Simulation summary

gaseous AlCl2(dmp), name: dichloro(3-dimethylaminopropyl)aluminium
functional: ωB97M-V//ωB97X-D3(BJ)
remark: the ion is at best metastable
Al 3p character of the excess-electron orbital in the relaxed anion: 36 %
Al 3s character of the excess-electron orbital in the relaxed anion: 28 %
Cl 3p character of the excess-electron orbital in the relaxed anion: 12 %
C 2p character of the excess-electron orbital in the relaxed anion: 5 %
fraction of the relaxed anion's excess-electron orbital outside the occupied free-atom shells: 10 %
RMS orbital radius of the additional electron in the relaxed negative ion: 2.2 Å

gaseous AlMe2(OSiH3), name: dimethyl(siloxo)aluminium
functional: ωB97M-V//ωB97X-D3(BJ)
Al 3p character of the excess-electron orbital in the relaxed anion: 45 %
Al 3s character of the excess-electron orbital in the relaxed anion: 18 %
H 1s character of the excess-electron orbital in the relaxed anion: 6 %
C 2p character of the excess-electron orbital in the relaxed anion: 5 %
fraction of the relaxed anion's excess-electron orbital outside the occupied free-atom shells: 16 %
RMS orbital radius of the additional electron in the relaxed negative ion: 2.4 Å

gaseous AlH(OSiMe3), name: hydrido(trimethylsiloxo)aluminium
functional: ωB97M-V//ωB97X-D3(BJ)
Al 3p character of the excess-electron orbital in the relaxed anion: 44 %
Al 3s character of the excess-electron orbital in the relaxed anion: 33 %
H 1s character of the excess-electron orbital in the relaxed anion: 15 %
RMS orbital radius of the additional electron in the relaxed negative ion: 2.0 Å

gaseous AlMe2(PH3), name: dimethyl(phosphine)aluminium
functional: ωB97M-V//ωB97X-D3(BJ)
Al 3p character of the excess-electron orbital in the relaxed anion: 40 %
Al 3s character of the excess-electron orbital in the relaxed anion: 26 %
H 1s character of the excess-electron orbital in the relaxed anion: 11 %
C 2p character of the excess-electron orbital in the relaxed anion: 6 %
fraction of the relaxed anion's excess-electron orbital outside the occupied free-atom shells: 9 %
RMS orbital radius of the additional electron in the relaxed negative ion: 2.4 Å

gaseous Al(SH)3, name: tris(sulfanyl)aluminium
functional: ωB97M-V//ωB97X-D3(BJ)
Al 3p character of the excess-electron orbital in the relaxed anion: 34 %
Al 3s character of the excess-electron orbital in the relaxed anion: 28 %
S 3p character of the excess-electron orbital in the relaxed anion: 24 %
fraction of the relaxed anion's excess-electron orbital outside the occupied free-atom shells: 10 %
RMS orbital radius of the additional electron in the relaxed negative ion: 2.2 Å

gaseous AlMe2(CH2Ph), name: (benzyl)dimethylaluminium
functional: ωB97M-V//ωB97X-D3(BJ)
Al 3p character of the excess-electron orbital in the relaxed anion: 58 %
Al 3s character of the excess-electron orbital in the relaxed anion: 14 %
C 2p character of the excess-electron orbital in the relaxed anion: 9 %
H 1s character of the excess-electron orbital in the relaxed anion: 6 %
fraction of the relaxed anion's excess-electron orbital outside the occupied free-atom shells: 10 %
RMS orbital radius of the additional electron in the relaxed negative ion: 2.5 Å

gaseous AlMe2(iBu), name: isobutyldimethylaluminium
functional: ωB97M-V//ωB97X-D3(BJ)
remark: the ion is at best metastable
Al 3p character of the excess-electron orbital in the relaxed anion: 59 %
Al 3s character of the excess-electron orbital in the relaxed anion: 13 %
H 1s character of the excess-electron orbital in the relaxed anion: 7 %
C 2p character of the excess-electron orbital in the relaxed anion: 5 %
fraction of the relaxed anion's excess-electron orbital outside the occupied free-atom shells: 13 %
RMS orbital radius of the additional electron in the relaxed negative ion: 2.6 Å

gaseous AlMe2, name: dimethylaluminium
functional: ωB97M-V//ωB97X-D3(BJ)
Al 3p character of the excess-electron orbital in the relaxed anion: 36 %
Al 3s character of the excess-electron orbital in the relaxed anion: 34 %
C 2p character of the excess-electron orbital in the relaxed anion: 10 %
H 1s character of the excess-electron orbital in the relaxed anion: 6 %
C 2s character of the excess-electron orbital in the relaxed anion: 4 %
fraction of the relaxed anion's excess-electron orbital outside the occupied free-atom shells: 10 %